Simulation summary

| Formula | Space group | Case | Method | Remark | Ionization potential (IP) [eV] |
|---|---|---|---|---|---|
| vanadium copper oxide VCu3O6 | Cmc21 | (110) surface plane, 13.2 Å film | HSEsol | - | 7.70 |
| ordered In0.5Ga0.5As | P-4m2 | (100) surface plane, 18.7 Å film | r²SCAN | - | 5.01 |
| ordered PbSe0.8Te0.2 | Immm | (010) surface plane, 9.3 Å film | DFT-LDA | - | 4.76 |
| Tl2CdGeS4 | I-42m | (100) surface plane, 11.5 Å film | MGGAC | - | 6.43 |
| Fe2P2O7 | C2/m | (010) surface plane, 8.0 Å film | GGA-PBEsol | - | 4.85 |
| Y6NiBr10 | P-1 | (010) surface, 8.1 Å film | HSE | - | 4.22 |
| ordered Hf0.5Zr0.5STe | - | two-dimensional crystal | HISS | - | 5.45 |
| Hg3Zn2Se2Te3 | Cm | (010) surface, 8.7 Å film | GAM | - | 5.08 |
| orthorhombic perovskite ScCrO3 | - | (001) surface plane, 7.5 Å film | GGA-PBEsol | not the ground state | 4.34 |
| CsHgBrI2 | P21/m | (100) surface plane, 7.8 Å film | HSE | - | 6.52 |
| LiBaBi | P63/mmc | (11-20) surface, 12.4 Å film | revTPSS | - | 3.25 |
| Ba3In2O4S2 | I4/mmm | (101) surface, 12.7 Å film | optPBE-vdW | - | 4.83 |
| ordered Cd0.8Hg0.2S0.8Te0.2 | Cm | (010) surface plane, 8.4 Å film | r²SCAN | - | 5.94 |
| ordered InP0.75Sb0.25 | R3m | (11-20) surface plane, 4.3 Å film | HSE | - | 5.64 |
| calcium manganese fluoride CaMnF6 | Fm-3m | (001) surface plane, 12.1 Å film | HSE | - | 10.53 |
| Al2BAs3 | I-4m2 | (100) surface, 3.8 Å film | DFT-LDA | - | 5.20 |
| GaSiO3 | P-31m | (11-20) surface plane, 4.7 Å film | HSEsol | doubtful: the cells may differ in a second way, such as a distortion that only some of them made, so their differences needn't come from the stated change | 7.92 |
| At2Br | C2 | two-dimensional crystal, 2 layers | HSE06+D3(BJ) | - | 6.53 |
| SrSn2Se3 | - | (010) film, about 11 Å thick (on the ordered crystal's own axes), with S for the outermost Se | mTASK | - | 4.06 |
| RhTeBr | P3m1 | two-dimensional crystal, 2 layers | HSE06+D3(BJ) | doubtful | 5.26 |
| strontium iridium gallium oxide SrIrGaO6 | P312 | (11-20) surface plane, 10.3 Å film | HSE | doubtful: this k-mesh is coarse for a metal | 6.85 |
| zirconium sulfide ZrS2 | - | Se substituting for S (Se_S) in a sheet, 3.12% Se | MS0 | - | 6.78 |
| magnesium tin oxide MgSnO2 | Pmm2 | two-dimensional crystal, 2 layers | DFT-LDA | doubtful | 4.04 |
| KCuO2 | Cmcm | (100) surface, 11.2 Å film | HSEsol | - | 5.07 |